We ran rVV10 on TaTiMoS6 in P3m1 (remark: without LO-TO splitting) and found that its highest Γ-point phonon frequency is 418 cm-1. When 3R-MoS2 (uniaxial ε_[0001] = +3%, ε_⊥ = 0) is calculated with DSH, the calculated E_g^dir is 2.197 eV. We ran r2SCAN on Ca3AlGa2Si2NbO14 in C2 (remark: without LO-TO splitting) and found that its highest Γ-point phonon frequency is 998 cm-1. When B5N2P2As in I-4m2 ([001] axis strained uniaxially by -1%) is calculated with HSE06, the calculated E_g^dir is 1.006 eV, the strain energy is 1.206 meV per atom and the uniaxial tensile stress (negative in compression) is -4.195 GPa. We ran r2SCAN on Au2AgGa2 in P-3m1 and found that its lowest optical phonon frequency at Γ (imaginary shown as negative) is 47.19 cm-1. We ran HISS on Sr2BaAl in P4mm (lattice parameters set to Sr2CaAl values) and found that its calculated band-gap energy is 0.00 eV. We ran PBEsol on ordered Cd0.25Zn0.75Te in P-4m2 and found that its V/N is 29.4 Å3/atom. We ran r2SCAN on MoIrGe in F-43m and found that its theoretical density is 11.66 g/cm^3, its mean NN distance is 2.555 Å, its cell parameter a is 5.902 Å and its avg. NN distance at the Mo site (4 neighbors) is 2.555 Å. We ran LDA on BaMgC4 in Cmmm and found that its average ε_∞ is 3.582 and its direction-averaged n(0) is 1.893. When FrRb2Ag3As2 in R-3m is calculated with PBEsol, the formation energy per atom is -0.32 eV atom⁻¹. We ran WC on Pb2SnMgSe4 in Pm (remark: doubtful: it includes the strain energy of another functional's geometry) and found that its formation energy per atom is -0.54 eV atom⁻¹. We ran HSE06 on Hf2Co in P-3m1 (on the lattice of Hf2Ru) and found that its density of states within about 0.2 eV of the Fermi energy is 1.029 states/eV per atom. We ran PBEsol on In3NAs2 in P3m1 (uniaxial ε_[0001] = +3%, ε_⊥ = 0) and found that its density of states within about 0.2 eV of the Fermi energy is 0.155 states/eV per atom, its polarization-averaged intraband plasma energy is 1.534 eV, its ω_p (basal plane) is 1.717 eV, its c-axis unscreened plasma energy is 1.077 eV, its bulk resistivity × MFP, directional mean is 83.06 10⁻¹⁶ Ω m² and its product of resistivity and electron mean free path in the ab plane is 66.90 10⁻¹⁶ Ω m². When RaGaO6I in P312 is calculated with HSE06, the calculated E_g^dir is 4.333 eV. When CuSnF6 in P-1 ([010] axis strained uniaxially by -1.5%) is calculated with CHGNet 0.3.0 (machine-learned potential), the lowest optical phonon frequency at Γ (imaginary shown as negative) is 83.75 cm-1. When InAl2P3 in Imm2 (P = 4 GPa) is calculated with DD-RSH-CAM, the calculated E_g^dir is 2.322 eV. When Ti6Ni4InGa in I4/mmm is calculated with SCAN, the density of states within about 0.4 eV of the Fermi energy is 0.976 states/eV per atom. We ran r2SCAN on InAu2Bi in Pm (P = 4 GPa) (remark: without LO-TO splitting) and found that its highest Γ-point phonon frequency is 129 cm-1. When W2PtNi in Pmm2 is calculated with PBEsol, the lowest optical phonon frequency at Γ (imaginary shown as negative) is 83.97 cm-1, the electron-phonon coupling strength λ is 0.322 and the electron mean free path at room temperature is 6.103 nm. When SrMg2Ti2O7 in Imm2 ([100] axis strained uniaxially by -1%) is calculated with RS-DDH, the calculated E_g^dir is 5.133 eV. When Cd2Ge2AsP3 in C2 (-1% uniaxial strain along [100]) is calculated with SG4, the strain energy is 0.533 meV per atom and the uniaxial tensile stress (negative in compression) is -0.711 GPa. When HgZn4SeTe4 in Cm is calculated with r2SCAN, the lowest optical phonon frequency at Γ (imaginary shown as negative) is 26.05 cm-1. We ran r2SCAN on RbNaTl2BrCl3 in Pm and found that its avg. NN distance at the Na site (6 neighbors) is 3.095 Å. When Ca2Pt5AuAl4 in Cmmm is calculated with PET-OMAD-S (machine-learned potential), the V/N is 17.7 Å3/atom.